Computed values

Calculations on GdSiO [C2/m] with HSE06 yield a computed widest gap near the Fermi level of 1.100 eV, a computed gap between filled and empty levels of 1.100 eV and a largest spin moment on one atom of 6.927 μB.
With PBEsol, we obtain for the (110) surface of TaFe4Al3 [P4/mmm] (6.2 Å film) a net magnetic moment of 0.57 μB per atom.
Calculations on the neutral point defect V$_{\mathrm{P}}$ (site 1 of 4) in Ga$_{3}$Al$_{5}$N$_{4}$P$_{4}$ [Pm] (supercell size: 32 atoms, reference: pure elements) with r²SCAN+D3(BJ) (remark: doubtful: it includes the strain energy of another functional's geometry) yield a formation energy of 3.17 eV.
With MS-B86bl, we obtain for the neutral point defect V$_{\mathrm{Sr}}$ in BaSrFe$_{2}$O$_{6}$ [P4/mmm] (40-atom supercell) a density of states within about 0.4 eV of the Fermi level of 0.254 states/eV per atom, a spin polarisation near the Fermi level of -18.96 %, a net spin moment of the cell of 30.34 μB and a largest spin moment on one atom of 3.152 μB.